With DFT (r2SCAN), we obtain for CuNi4Al5 [P4/mmm] a calculated energy gap of 0.00 eV. With DFT (LDA), we obtain for the titanium vanadium molybdenum nitride TiVMo2N2 [Imm2] a calculated energy gap of 0.00 eV. Calculations on AlGa2PAs2 [I-4m2] (+2% uniaxial strain along [100]) with BLYP yield a calculated energy gap of 1.09 eV. Calculations on MgLaCd2 [Fm-3m] with r2SCAN+SOC yield a calculated energy gap of 0.00 eV. Calculations on wurtzite MgSe [P63mc] with DFT (PBEsol) yield a calculated energy gap of 2.52 eV. As measured, MgSe (zinc blende, F-43m) has a band gap of 4.05 eV (300 K). With hybrid DFT (HSE06), we obtain for AlB2N3 [Cmc21] (+1% biaxial strain in the (001) plane) a calculated energy gap of 5.71 eV. With hybrid DFT (HSE06), we obtain for Hf3CO2 [I4/mmm] a calculated energy gap of 0.00 eV. Calculations on BiGaTeSe [Cm] with SG4 yield a calculated energy gap of 0.00 eV. Calculations on GaHCl [I4/mmm] with DFT (LDA) yield a calculated energy gap of 2.84 eV. With DD-RSH-CAM, we obtain for YScIn2N4 [Pmm2] (-1% uniaxial strain along [001]) a calculated energy gap of 2.47 eV. With evGW0@PBEsol, we obtain for Sn2Ge2STe3 [Pm] a calculated energy gap of 0.58 eV. With PBEsol+SOC, we obtain for the silver copper fluoride AgCuF6 [P312] a calculated energy gap of 0.00 eV. Calculations on Rb2Ag2SeTe [P-6m2] (-1% biaxial strain in the (10-10) plane) with hybrid DFT (HSE06) yield a calculated energy gap of 0.67 eV. Calculations on 3R-MoTe2 [R3m] (-1.5% biaxial strain in the (0001) plane) with B3LYP yield a calculated energy gap of 1.81 eV. Experiment gives unstrained MoTe2 (phase not stated) a band gap of 1.0 eV (layer-type structure). Calculations on WTiS2Te2 [P3m1] with DFT (LDA) yield a calculated energy gap of 0.00 eV. With optB88-vdW, we obtain for Rh2SrSiAs [I4mm] a calculated energy gap of 0.00 eV.